Computed values

Au_3 cluster on low-cristobalite SiO2(101) with 4.9 single silanol groups per square nanometre (lowest flat-lying form) was studied in r2SCAN+rVV10 (remark: the flat form isn't level), where its shortest Au-Au internuclear distance in the cluster equals 2.51 Å, its shortest distance to a surface O atom equals 2.26 Å, its total Bader charge of the cluster equals -0.06 e, its Σm_Hirshfeld over the cluster atoms (spin only) equals 0.8 μB and its cluster–support adhesion energy, E_adh (gas-phase cluster fixed in the adsorbed geometry as reference, positive for binding) equals 1.47 eV.

Ge-Si hydrolysis aided by F⁻ (aqueous, SiGe modeled as the cluster Ge(SiH3)(OH)2-SiH3) (3 further explicit waters, etchant at 1 mol/L, associative path) was studied in r2SCAN-D4/SMD//B3LYP-D4 (remark: this method missed its lab check; ωB97M-V's barriers for Ge and SiGe are far above those from measured etch rates), where its Gibbs free energy of activation ΔG‡ at 25 °C for the greatest climb from the reactants or any previously reached minimum equals 125.1 kJ/mol and its log10 of the per-bond transition state theory rate in s⁻¹ at 25 °C in 1 M etchant equals -9.1.

SiHCl3 adsorbed on a-Al2O3 with a surface OH coverage of 7.2 per nm² (1.11 nm² cell) was studied in r2SCAN+rVV10 (remark: not checked against measurements; includes a surface proton's move; one patch of a glass that a learned potential made; the slab has a lower form), where its adsorption energy for molecular (undissociated) adsorption, negative if favorable equals -1.03 eV.

H interstitial in amorphous In-Zn-O (In:Zn = 1:5) (mean over samples) was studied in HISS (remark: a learned potential made the glass; the activation energy is too high, to judge by measurements), where its minimax barrier for long-range diffusion starting at the lowest-energy site, charge state +1 equals 1.30 eV.

aqueous Si–N hydrolysis of the SiF3-NH2 cluster model of SiN_x with water as the attacking species (3 further explicit waters, in pure water, associative path) was studied in ωB97M-V/SMD//B3LYP-D4 (remark: this method missed its lab check), where its free energy of the pre-reaction complex with respect to the isolated reactants at 25 °C equals 21.2 kJ/mol, its Gibbs free energy at 25 °C of adduct intermediate Int1 referenced to the infinitely separated reactants equals 8.8 kJ/mol, its relative Gibbs energy of the adduct INT2 (25 °C, separated reactants as zero) equals 16.1 kJ/mol, its Gibbs energy ΔG at 25 °C of the third intermediate (an adduct) referenced to infinitely separated reactants equals -45.7 kJ/mol, its Gibbs free energy of the fourth transition state (Si-N bond cleavage) relative to the separated reactants at 25 °C equals -10.4 kJ/mol and its Gibbs free energy of the product complex relative to the separated reactants at 25 °C equals -79.9 kJ/mol.

Within HSE06 on r2SCAN geometries, Si migration by the interstitial mechanism in Ti2N [P42/mnm] (remark: not checked against measurements; a lower, disordered structure isn't counted; a hybrid on so coarse a k-mesh is unreliable in a metal) is found to have a diffusion barrier along [001] of 0.56 eV.

Within ωB97M-V//ωB97X-D3(BJ), gaseous Cr(CO)2 (name: dicarbonylchromium) (remark: not checked against measurements; spin-contaminated; a ground state's spin is unsure) is found to have an adiabatic electron affinity of 0.82 eV.

Within ωB97M-V/SMD//B3LYP-D4, aqueous-phase Y–O bond scission by HF + H3O⁺ in the Y2O3 model cluster YCl2(H2O)-OY(OH)2(H2O) (3 further explicit waters, etchant at 1 mol/L, its parts already together, a path on which the metal first binds the new group) (remark: this method missed its lab check; includes the metal's uptake of water; the metal may hold too few waters; forms with a further bridge, which can be much lower, were left out) is found to have an electronic energy of the entrance-channel complex relative to the separated-reactant asymptote of -296.5 kJ/mol, an electronic energy of the Y–F bond-forming first transition state with respect to the separated reactants of -277.2 kJ/mol, an electronic energy of the pre-cleavage intermediate bearing a new non-water ligand on the metal, referenced to the free reactants of -308.3 kJ/mol, an electronic energy of the yttrium–oxygen bond cleavage transition state (TS2) referenced to the infinitely separated reactants of -253.3 kJ/mol and an electronic energy ΔE of the product complex referenced to the free reactants of -256.5 kJ/mol.

Within transition-state theory on r2SCAN+rVV10, the reaction C3H9Si* + H2O → C3H10OSi + H* at a full inhibitor layer of chlorotrimethylsilane (bound by SiMe3Cl → SiC3H9* + Cl*; 2.0 per nm²) on clean W(110) surface (1.48 nm² cell, gas at 10 Pa) (remark: this method missed its lab check on layers' densities and losses; a higher saddle may lie on the way; with estimated vibrations) is found to have a log kb (base 10, backward reaction, s⁻¹) at 250 °C of 0.3 and a log10 of the reactive sticking probability at 250 °C of -3.2.

Within r2SCAN-D4//ωB97X-D3(BJ), dissociative electron attachment to gas-phase MoH2Cl yielding H⁻ and MoHCl (remark: not checked against measurements) is found to have a thermochemical threshold at 0 K of 1.80 eV.

substitutional N on the O site in amorphous Ga-Zn-O (Ga:Zn = 1:2) (at an O site originally bonded to Ga at 1.92 Å, Zn at 1.96 Å, Zn at 1.99 Å, Zn at 2.09 Å, Fermi level at the conduction band minimum, against ½N2 and ½O2) was studied in r2SCAN (remark: a learned potential made the glass; not checked against measurements, and a related check on crystals missed; one site in one model), where its E_f (q = +1) equals 5.58 eV and its E_f (q = -1) equals 3.29 eV.

Within PBE0-D3(BJ)//ωB97X-D3(BJ), the gas-phase electron-impact dissociative ionization Si2H5(NiPr2) + e⁻ → Si2H5⁺ + NiPr2 + 2e⁻ (parent molecule: (diisopropylamino)disilane) (remark: not checked against measurements) is found to have a thermochemical threshold at 0 K of 11.17 eV.

Within r2SCAN+rVV10, MoCl5 adsorbed on amorphous WO3, OH coverage 4.1 nm⁻² (native WOx model) (1.46 nm² cell) (remark: one patch of a glass that a learned potential made) is found to have a change in the surface-normal dipole moment per cell on adsorption, positive if its positive end is on the vacuum side of -0.13 e Å, an adsorption-energy ZPE correction of 0.03 eV and a harmonic ΔS of adsorption at 250 °C and 1 bar of -196 J/(mol K).

Ti2GaC MAX phase (r2SCAN structure) was studied in LAK, where its ⟨vF⟩ equals 5.38 ×10⁵ m/s.

Within LAK ΔSCF on r2SCAN geometries, an In atom (with a share of the trapped electrons; neighbours O at 2.09, 2.14, 2.15 and 2.44 Å; nearest metal In at 2.86 Å; 2.17 Å from the defect) at an O vacancy (charge 0; the missing O was bonded to 2 In and 1 Ga; nearest metals In at 1.0 Å, In at 2.2 Å, Ga at 2.9 Å, Ga at 3.4 Å and Zn at 3.7 Å) in a-InGaZnO4 model prepared by cooling at 270 K/ps (remark: not checked against measurements; a learned potential made the glass; the structure isn't a minimum in HSE06) is found to have an In 3d binding energy relative to the average for indium in the defect-free film of -0.58 eV.

Within r2SCAN, slip by 1/3[-12-10] on (10-10) in silicon (Si) [P63/mmc] (between atomic planes 1.11 Å apart, between its closer planes) (remark: not checked against measurements) is found to have a γus (normal relaxation only) of 2263 mJ/m², a u_max/u_slip on the γ-line, with relaxation only perpendicular to the slip plane of 0.5 and a τ_max (relaxed only along the normal) of 34.95 GPa.